Calculated properties

orthorhombic Zn₆SeSTe₄ (I222, orthorhombic), -2.4% biaxial strain parallel to (010)
functional: PBEsol
E_strain: 9.286 meV atom⁻¹
average in-plane stress (tensile positive): -2.776 GPa

tetragonal ordered Ta₀.₅Nb₀.₅Co₂Al₃ (I4/mmm, tetragonal), +1% biaxial strain parallel to (100)
functional: PET-OMAD-S (machine-learned potential)
E_strain: 2.343 meV atom⁻¹
average in-plane stress (tensile positive): 2.836 GPa